First-principles data

With r²SCAN+rVV10, we obtain for a wurtzite-type AlN(0001) layer contacted on both sides by grounded TiC(110) electrodes (8 cation planes across the film, misfit taken up by straining the rock-salt TiC, single-domain configuration) (remark: not checked against measurements) a lower principal misfit strain in the electrode fitted to the film (+ tensile, − compressive) of 1.5 % and a first principal strain ε1 of the electrode lattice-matched to the film (tension positive) of 3.6 %.

Calculations on a wurtzite Zn0.67Mg0.33O(0001) capacitor with Ti-terminated TiB2(0001) electrodes under short-circuit boundary conditions (film of 8 cation planes, ordered alloy, rarer cation arranged in zigzag chains, TiB2 in the AlB2 structure strained in-plane to the film, one polarization domain) with r²SCAN+rVV10 (remark: not checked against measurements) yield a lower principal misfit strain in the electrode fitted to the film (+ tensile, − compressive) of -7.3 % and a first principal strain ε1 of the electrode lattice-matched to the film (tension positive) of -7.2 %.

Calculations on a TiN(001)/P4mm-PbZr0.5Ti0.5O3(001)/TiN(001) capacitor under short-circuit boundary conditions (17 cation planes thick, ending in (Zr,Ti)O2, ordered alloy, rock-salt TiN strained to fit the film, abrupt single-domain model) with r²SCAN+rVV10 (remark: not checked against measurements) yield a lower principal misfit strain in the electrode fitted to the film (+ tensile, − compressive) of -5.5 % and a first principal strain ε1 of the electrode lattice-matched to the film (tension positive) of -5.5 %.